Formula; Space group; System; Functional; Largest lasting magnetic moment of any d shell in the paramagnetic regime [μB]; Maximum equal-time d-shell moment [μB]; Ratio of the quasiparticle effective mass to the band mass
trigonal Mo2VSe2Te4; P3m1, #156; using the HfMo2Se2Te4 cell parameters; PBEsol+DMFT; 0.933; 2.023; 1.732
tetragonal tantalum cobalt germanide TaCoGe2; P4/nmm, #129; -; PBEsol+DMFT; 0.190; 1.403; 1.243